Formula  Symmetry  System  Functional  Remark  net unpaired spin inside the atomic Voronoi polyhedron [electrons]
zincblende Si0.5Ge0.5  -  H_i–Sn_Ge center, an ordered alloy, charge 0, spin 1/2, about C3v symmetry, nucleus: Si with 4 Ge at 2.40 to 2.41 Å and 1 H at 2.53 Å, 5.93 Å from the atom with the most spin, mean of 3 alike  PBEsol on HSE06 geometries  this charge is never the stable one; sensitive to the k-mesh  0.019
o-HfO2  Pca21  Ta_Hf, charge -2, spin 1/2, about C1 symmetry, nucleus: Ta with 6 O at 2.06 to 2.37 Å, part of the defect and with the most spin  PBEsol on HSE06 geometries  this charge is never the stable one; the electron may be partly the host's own  0.530
hexagonal La2O3  -  Co_La, charge -1, spin 3/2, about C3v symmetry, nucleus: Co with 4 O at 2.00 to 2.08 Å, part of the defect and with the most spin  PBEsol on HSE06 geometries  -  2.514
4H-SiC  -  Si_C–Mg_Si center, 4H polytype, charge -1, spin 1/2, on the quasi-cubic site of C and the quasi-cubic site of Si, about C3v symmetry, nucleus: Si with 3 Si at 2.17 Å and 1 Mg at 2.40 Å, part of the defect and with the most spin  r²SCAN on HSE06 geometries  -  0.439